DFT results

Experiment gives SrTiO3 (Pm-3m) a band gap of 3.2 eV (bulk). With GW (G0W0 from PBE), we obtain for orthorhombic SrTiO3 (space group No. 38) a calculated band gap of 3.60 eV.
With DFT-PBE, we obtain for tetragonal Hf5CN4 (space group No. 87) (fixed Ti5CN4 cell) a calculated band gap of 0.00 eV.
Calculations on tetragonal TiWAl6 (space group No. 123) with DFT-r2SCAN yield a calculated band gap of 0.00 eV.
Calculations on trigonal ordered Sc0.5Ga0.5N (space group No. 156) with HSEsol yield a calculated band gap of 3.42 eV.